Crystal & Space group & Functional & Remark & Ag2ZnSiO4–Ag2ZnSiS4 mixing energy (Pc endmembers as reference) [meV per atom] \\
\hline
Ag2ZnSiSO3 & Pc & DFT (LDA) & doubtful: it includes the strain energy of another functional's geometry & 3.269 \\